cubic BAs (F-43m), Cl_i center
functional: DD-RSH-CAM
nearest-neighbour distance dNN of Cl (neighbour: B), charge +1: 1.72 Å
nearest-neighbour distance dNN of Cl (neighbour: B), charge 0: 1.80 Å
nearest-neighbour distance dNN of Cl (neighbour: B), charge -1: 1.79 Å